With PBEsol at r²SCAN's lattice, we obtain for an aluminum dopant on a gallium site in α-gallium(III) nitride (charge 0, C3v symmetry, local vibrational mode: the 2nd highest of 2, in a phonon gap) (remark: its lab check passed, but had no case like this) a mode frequency (harmonic) of 376 cm-1.

Calculations on the band of the antisymmetric deformation of CH3 bonded to O (6 modes per cell) at the reacting site after the step O-H* + Si(nPr)(OMe)3 → O-Si(OMe)3* + C3H8 on α-cristobalite SiO2(101) with 4.9 single silanols per nm² (1.6 nm² cell) with rev-vdW-DF2 (remark: such values missed their lab check in r2SCAN+rVV10; the product may have lower forms) yield an intensity-weighted average harmonic wavenumber of 1444 cm-1.

Calculations on the band of the bend of OH bonded to two Zn (mixed with the bend of OH bonded to Ga; the higher in wavenumber of 2 such; one mode per cell) at the reacting site before the step O-SiH3* + H2O → O-SiH2(OH)* + H2 (earlier: SiH3(NiPr2) binds at O-H and loses NiPr2 as HNiPr2) on amorphous InGaZnO₄ surface carrying 6.9 × 10¹⁴ OH/cm² (1.2 nm² cell) with PBEsol (remark: such values missed their lab check in r2SCAN+rVV10; one small patch, and a learned potential made the glass) yield a harmonic normal-mode frequency of 895 cm-1.

Calculations on a nitrogen–sulfur defect pair (Nᵢ–S_C) in 4H-carborundum (4H polytype, charge +1, C1 symmetry, local vibrational mode: the 2nd highest of 2 found about its light atoms) with PBEsol at r²SCAN's lattice (remark: may lie within the host's longitudinal optical band) yield a mode frequency (harmonic) of 965 cm-1.

With rev-vdW-DF2, we obtain for the band of the torsion of OH bonded to Ga (mixed with the skeletal bend at Mo bonded to Cl and three O; the 3rd highest in wavenumber of 3 such; one mode per cell) at the reacting site after the step O-H* + MoO2Cl2 → O-MoO2Cl* + HCl on GaAs(110) passivated with one OH group on every outermost Ga and one H atom on every outermost As (1.4 nm² cell) (remark: the product may have lower forms; less sure, as it couples to atoms that were held) a harmonic normal-mode frequency of 309 cm-1.

With r²SCAN+rVV10, we obtain for the band of the umbrella of CH3 bonded to N (mixed with the antisymmetric deformation of CH3 bonded to N; 10 modes per cell) at the reacting site after the step Ta(NMe2)5 → Ta(NMe2)4* + NMe2* on pristine Ru(0001) (1.0 nm² cell) (remark: such values missed their lab check in r2SCAN+rVV10; the product may have lower forms) an intensity-weighted average harmonic wavenumber of 1443 cm-1 and a harmonic wavenumber after deuteration (H → D) of 1084 cm-1.

Calculations on the band of the antisymmetric deformation of CH3 bonded to Mo and Si (mixed with the umbrella of CH3 bonded to Mo and Si; the lower in wavenumber of 2 such; one mode per cell) at the reacting site before the step Cl* + SiMe3* → SiMe3Cl (earlier: SiMe3Cl dissociates at its bond to Cl) on bare Mo(110) (1.1 nm² cell) with r²SCAN+rVV10 (remark: such values missed their lab check in r2SCAN+rVV10) yield a harmonic normal-mode frequency of 1305 cm-1 and a harmonic wavenumber after deuteration (H → D) of 942 cm-1.

Calculations on the band of the Mo-O stretch of O bonded to Mo (one mode per cell) at the reacting site after the step O-H* + O-MoO2Cl* → (O)2MoO2* + HCl (earlier: MoO2Cl2 binds at O-H and loses Cl as HCl) on hydroxylated m-HfO₂(001) with 7.6 bridging OH/nm² (1.1 nm² cell) with PBEsol (remark: such values missed their lab check in r2SCAN+rVV10; the product may have lower forms) yield a harmonic normal-mode frequency of 1004 cm-1.

With PBEsol at r²SCAN's lattice, we obtain for a silicon–carbon defect pair (Si_Al–C_O) in corundum (aluminium oxide) (charge +1, C1 symmetry, local vibrational mode: the only one, shared by the defect's C and Si) (remark: its lab check passed, but had no case like this) a mode frequency (harmonic) of 935 cm-1.

Calculations on the band of the rock of CH3 bonded to C (the 3rd highest in wavenumber of 3 such; 4 modes per cell) at the reacting site before the step ZnEt* → Zn* + Et* (earlier: ZnEt2 dissociates at its bond to Et) on pristine Ir(111) (1.0 nm² cell) with PBEsol (remark: such values missed their lab check in r2SCAN+rVV10) yield an intensity-weighted average harmonic wavenumber of 898 cm-1.

Calculations on the band of the skeletal bend at C bonded to three C and N (mixed with the rock of CH3 bonded to C; skeletal bend at Mo bonded to three N and Si; the higher in wavenumber of 2 such; one mode per cell) at the reacting site after the step Si-H* + Mo(NtBu)2(NMe2)2 → Si-Mo(NtBu)2(NMe2)* + HNMe2 on H-passivated Si(100)-2×1 surface made up of H–Si–Si–H dimers (1.2 nm² cell) with PBEsol (remark: the product may have lower forms) yield a harmonic normal-mode frequency of 448 cm-1.

Calculations on the band of the symmetric N-H stretch of NH2 bonded to Si (one mode per cell) at the reacting site after the step N-H* + HfI4 → N-HfI3* + HI on β-phase Si₃N₄ (0001) surface with areal densities of 6.0 NH₂/nm² and 6.0 NH/nm² (1.5 nm² cell) with rev-vdW-DF2 (remark: such values missed their lab check in r2SCAN+rVV10; the product may have lower forms) yield a harmonic normal-mode frequency of 3395 cm-1.

Calculations on a gain peak (mostly the C-H stretch of CH3 bonded to N; the lower in wavenumber of 2 such) in the infrared difference spectrum (after less before, reacting groups only, field normal to the surface, 20 cm-1 line width) of the step SiMe3(NMe2) → SiMe3* + NMe2* on pristine m-ZrO₂(-111) surface (1.3 nm² cell) with r²SCAN+rVV10 (remark: such values missed their lab check in r2SCAN+rVV10; the product may have lower forms) yield a harmonic normal-mode frequency of 2765 cm-1.

Calculations on C on O's site next to Sc on Hf's site in HfZrO4 (Pc) (polar orthorhombic phase, Hf and Zr in alternate (001) planes, charge -1, at a 3-fold site of O, C1 symmetry, local vibrational mode: the only one, mainly a stretch of O-C) with PBEsol at r²SCAN's lattice (remark: its lab check passed, but had no case like this; may lie within the host's longitudinal optical band) yield a mode frequency (harmonic) of 856 cm-1.

With rev-vdW-DF2, we obtain for the band of the antisymmetric deformation of CH3 bonded to N (the lower in wavenumber of 2 such; 2 modes per cell) at the reacting site after the step SiMe3(NMe2) → SiMe3* + NMe2* on pristine W(110) (1.1 nm² cell) (remark: such values missed their lab check in r2SCAN+rVV10; the product may have lower forms) an intensity-weighted average harmonic wavenumber of 1338 cm-1.